Simulation summary

At the WC level, ordered Cd0.5Zn0.5S0.5Se0.5 [P63mc, #186] shows an E_f of -0.6 eV per atom.

According to MS0, Ag2TaPO6 [C2/m] (remark: doubtful: it includes the strain energy of another functional's geometry) has an E_f of -1.9 eV per atom.